First-principles data

compound, symmetry, theory, result
In₃PtBa, "I4mm, no. 107", r²SCAN, K_0 59 GPa
AgCoRb₂H₆, "P3̄m1, no. 164", r2SCAN shifted to the HSE06 gap, n(E ⊥ c) at 589 nm 1.81; c-axis refractive index at 589 nm 2.16